Simulation summary

Formula	Symmetry	System	lab value	Functional	Remark	Computed direct gap Eg,dir [eV]
stannite Cu2ZnSiTe4	I-42m, #121	biaxially strained by +2.4% in the (100) plane	unstrained Cu2ZnSiTe4 (stannite, I-42m): band gap = 1.47 eV (300 K, direct)	LDA	doubtful: the gap is so narrow that the bands may be crossed or inverted	0.044